{"formula": "PtBiTe", "sg": "Pmn21", "case": "on the lattice of PtSbTe", "xc": "r2SCAN+SOC", "near-Fermi-level density of states (DOS, window half-width ≈ 0.2 eV) [states/eV per atom]": 0.516}
{"formula": "Bi2O2Te", "sg": "I4/mmm", "case": "+3% uniaxial strain along [001], other dimensions held", "xc": "TM", "near-Fermi-level density of states (DOS, window half-width ≈ 0.2 eV) [states/eV per atom]": 0.059, "ΔE vs. the undeformed cell [meV atom⁻¹]": 4.893, "applied uniaxial stress (σ > 0 for tension) [GPa]": 2.893}
{"formula": "TiSi3Ge4", "sg": "Pm", "xc": "GGA-PBEsol", "near-Fermi-level density of states (DOS, window half-width ≈ 0.2 eV) [states/eV per atom]": 0.448}
{"formula": "Hf3TiRh2", "sg": "P4mm", "case": "-1.5% biaxial strain in the (001) plane", "xc": "TASK", "near-Fermi-level density of states (DOS, window half-width ≈ 0.2 eV) [states/eV per atom]": 0.547}
{"formula": "Y3AlN", "sg": "Pm-3m", "case": "+1.6% biaxial strain in the (111) plane", "xc": "TM", "near-Fermi-level density of states (DOS, window half-width ≈ 0.2 eV) [states/eV per atom]": 0.419, "ΔE vs. the undeformed cell [meV atom⁻¹]": 6.763, "average in-plane normal stress (+ tensile, − compressive) [GPa]": 3.164}
{"formula": "Y3PtZn2", "sg": "P-3m1", "case": "on the lattice of Sc3PtZn2", "xc": "optB86b-vdW", "near-Fermi-level density of states (DOS, window half-width ≈ 0.2 eV) [states/eV per atom]": 0.589}
{"formula": "NbRh2Al3", "sg": "P4/mmm", "case": "+2% biaxial strain in the (001) plane", "xc": "r²SCAN", "near-Fermi-level density of states (DOS, window half-width ≈ 0.2 eV) [states/eV per atom]": 0.393, "ΔE vs. the undeformed cell [meV atom⁻¹]": 9.856, "average in-plane normal stress (+ tensile, − compressive) [GPa]": 5.453}
{"formula": "niobium monoselenide (NbSe)", "sg": "P-6m2", "case": "on the lattice of NbS", "xc": "GGA-PBEsol", "near-Fermi-level density of states (DOS, window half-width ≈ 0.2 eV) [states/eV per atom]": 0.532, "mean Fermi velocity ⟨vF⟩ [10⁵ m/s]": 6.010}
{"formula": "Zr2AgIn", "sg": "P4/mmm", "xc": "r²SCAN", "near-Fermi-level density of states (DOS, window half-width ≈ 0.2 eV) [states/eV per atom]": 0.787, "mean Fermi velocity ⟨vF⟩ [10⁵ m/s]": 3.588, "Drude plasma energy ħω_p averaged over directions [eV]": 4.248, "unscreened plasma energy in the basal plane [eV]": 4.636, "Drude ħω_p (c-axis component) [eV]": 3.340, "orientation-averaged ρλ product [10⁻¹⁶ Ω m²]": 12.86}
{"formula": "In2AlP3", "sg": "Cm", "xc": "optPBE-vdW", "near-Fermi-level density of states (DOS, window half-width ≈ 0.2 eV) [states/eV per atom]": 0.317}
{"formula": "CaZnGa", "sg": "P63/mmc", "xc": "optB88-vdW", "near-Fermi-level density of states (DOS, window half-width ≈ 0.2 eV) [states/eV per atom]": 0.438}
{"formula": "HfRuRh2B", "sg": "P4/mmm", "xc": "OFR2", "near-Fermi-level density of states (DOS, window half-width ≈ 0.2 eV) [states/eV per atom]": 0.572}
{"formula": "Ni2CuIn", "sg": "P4/mmm", "case": "on the lattice of Pd2CuIn", "xc": "r²SCAN", "near-Fermi-level density of states (DOS, window half-width ≈ 0.2 eV) [states/eV per atom]": 0.439, "mean Fermi velocity ⟨vF⟩ [10⁵ m/s]": 3.841, "maximum local spin moment [Bohr magnetons]": 0.000}
{"formula": "ZnZrTa", "sg": "Cmme", "xc": "HSE", "near-Fermi-level density of states (DOS, window half-width ≈ 0.2 eV) [states/eV per atom]": 0.683}
{"formula": "Mo3Ni", "sg": "Pm-3n", "case": "on the lattice of Ta3Ni", "xc": "r²SCAN", "near-Fermi-level density of states (DOS, window half-width ≈ 0.2 eV) [states/eV per atom]": 1.316, "maximum local spin moment [Bohr magnetons]": 0.000}
{"formula": "Mg2Ta2Ti", "sg": "I4/mmm", "xc": "HSE", "near-Fermi-level density of states (DOS, window half-width ≈ 0.2 eV) [states/eV per atom]": 0.581}
{"formula": "titanium digermanide (TiGe2)", "sg": "I4/mmm", "xc": "GGA-PBEsol", "near-Fermi-level density of states (DOS, window half-width ≈ 0.2 eV) [states/eV per atom]": 0.907, "mean Fermi velocity ⟨vF⟩ [10⁵ m/s]": 4.271}
{"formula": "ordered Sn0.5Ge0.5", "sg": "F-43m", "case": "at 1.5 GPa", "xc": "r2SCAN+D3(BJ)", "near-Fermi-level density of states (DOS, window half-width ≈ 0.2 eV) [states/eV per atom]": 0.009}
{"formula": "silver indium disulfide (AgInS2)", "sg": "P3m1", "case": "on the lattice of AgInSe2", "xc": "r²SCAN", "remark": "doubtful: a control may not isolate what it is meant to, or may not be quite as described", "near-Fermi-level density of states (DOS, window half-width ≈ 0.2 eV) [states/eV per atom]": 0.186}
{"formula": "Mg6Al2N", "sg": "Fm-3m", "xc": "GGA-PBEsol", "near-Fermi-level density of states (DOS, window half-width ≈ 0.2 eV) [states/eV per atom]": 0.443}
{"formula": "Ti2MoSn", "sg": "Cmcm", "xc": "GGA-PBEsol", "near-Fermi-level density of states (DOS, window half-width ≈ 0.2 eV) [states/eV per atom]": 0.459, "Voigt–Reuss–Hill shear modulus [GPa]": 72.59, "Hill Young's modulus EH [GPa]": 188.2, "Poisson's ratio from the Hill-averaged bulk and shear moduli": 0.296, "longitudinal wave velocity of the polycrystalline aggregate [km s⁻¹]": 5.707, "vt (polycrystal) [km s⁻¹]": 3.069}
{"formula": "HfCu2In", "sg": "Fm-3m", "xc": "GGA-PBEsol", "near-Fermi-level density of states (DOS, window half-width ≈ 0.2 eV) [states/eV per atom]": 0.323, "mean Fermi velocity ⟨vF⟩ [10⁵ m/s]": 7.277, "Drude plasma energy ħω_p averaged over directions [eV]": 5.494, "orientation-averaged ρλ product [10⁻¹⁶ Ω m²]": 12.28}
{"formula": "ZrAu2Ga", "sg": "Fm-3m", "xc": "HISS+SOC", "near-Fermi-level density of states (DOS, window half-width ≈ 0.2 eV) [states/eV per atom]": 0.261}
{"formula": "Ti3NbMoSi3", "sg": "P4mm", "case": "on the lattice of Ti3NbMoAl3", "xc": "GGA-PBEsol", "near-Fermi-level density of states (DOS, window half-width ≈ 0.2 eV) [states/eV per atom]": 0.739, "DOS spin polarization near EF [%]": -6.24, "maximum local spin moment [Bohr magnetons]": 0.378}
{"formula": "ZnRh2NiC", "sg": "P4/mmm", "xc": "HISS", "near-Fermi-level density of states (DOS, window half-width ≈ 0.2 eV) [states/eV per atom]": 0.082, "Voigt–Reuss–Hill shear modulus [GPa]": 108.5, "Hill Young's modulus EH [GPa]": 284.1, "c11 [GPa]": 449.0, "c12 [GPa]": 183.3, "c13 [GPa]": 144.6}
{"formula": "BaYB2O6", "sg": "R-3", "xc": "OFR2", "near-Fermi-level density of states (DOS, window half-width ≈ 0.2 eV) [states/eV per atom]": 0.867}
{"formula": "TiIrPt", "sg": "P63/mmc", "xc": "HSE", "near-Fermi-level density of states (DOS, window half-width ≈ 0.2 eV) [states/eV per atom]": 0.446}
{"formula": "BaCe2Se3", "sg": "P-3m1", "xc": "GGA-PBEsol", "near-Fermi-level density of states (DOS, window half-width ≈ 0.2 eV) [states/eV per atom]": 3.006, "DOS spin polarization near EF [%]": 76.31, "Voigt–Reuss–Hill shear modulus [GPa]": 34.09, "Hill Young's modulus EH [GPa]": 85.85, "c11 [GPa]": 100.8, "c12 [GPa]": 27.36}
{"formula": "Hf2CrMn3", "sg": "R-3m", "case": "+1.5% uniaxial strain along [1-100]", "xc": "TASK", "near-Fermi-level density of states (DOS, window half-width ≈ 0.2 eV) [states/eV per atom]": 0.877, "DOS spin polarization near EF [%]": -18.80, "maximum local spin moment [Bohr magnetons]": 3.444}
{"formula": "Ti3Cu", "sg": "Pm-3n", "xc": "WC", "remark": "doubtful: the average over energy may be far from the value at the Fermi level itself, and can even change the other way", "near-Fermi-level density of states (DOS, window half-width ≈ 0.2 eV) [states/eV per atom]": 1.259}
{"formula": "CaCu4In", "sg": "F-43m", "xc": "HSE", "near-Fermi-level density of states (DOS, window half-width ≈ 0.2 eV) [states/eV per atom]": 0.353}
{"formula": "Mg3Ca", "sg": "Pm-3m", "xc": "GGA-PBEsol", "near-Fermi-level density of states (DOS, window half-width ≈ 0.2 eV) [states/eV per atom]": 0.638, "Voigt–Reuss–Hill shear modulus [GPa]": 17.16, "Hill Young's modulus EH [GPa]": 43.43, "c11 [GPa]": 41.82, "c12 [GPa]": 25.46, "c44 [GPa]": 28.03}